Ge–O bond scission by HCl in water for GeH(GeH3)2–OH (a cluster model of Ge), 3 more waters included explicitly, 1 mol dm⁻³ etchant with its components already associated, proceeds associatively by ωB97M-V/SMD//B3LYP-D4 (remark: this method missed its lab check; no saddle was found, so a constrained structure stands in for it) -> second-step (Ge–O bond scission) transition-state electronic energy relative to the reactants at infinite separation -59.0 kJ/mol
a single Cu adatom on Cu(100) with In in a quarter of its top layer by transition-state theory on RPBE with r2SCAN+rVV10's prefactor (remark: not checked against measurements; the adatom is metastable, as it's lower once it enters or rearranges the surface; the added element's arrangement is assumed) -> adatom hop rate per path along the easy diffusion direction at 25 °C 420000 s⁻¹, adatom hop rate per path along the easy diffusion direction at 100 °C 1.2e+07 s⁻¹, adatom hop rate per path along the easy diffusion direction at 250 °C 5e+08 s⁻¹, adatom hop rate per path along the easy diffusion direction at 400 °C 4.1e+09 s⁻¹
nonpolar layered hexagonal AlN in which the layers are held flat and indium substitutes for 25% of all cations while occupying only alternate basal layers, fully relaxed Al36In12N48 supercell by DFT (LDA) (remark: not checked against measurements) -> energy referenced to the wurtzite polymorph 354.2 meV per formula unit
gas-phase dissociative electron attachment e⁻ + n-C3F7OCF=CF2 → CF2OCFCF2⁻ + C2F5, parent molecule: perfluoro(propyl vinyl ether) by ωB97M-V//ωB97X-D3(BJ) (remark: not checked against measurements) -> minimum energy thermochemically required for the reaction at 0 K 1.70 eV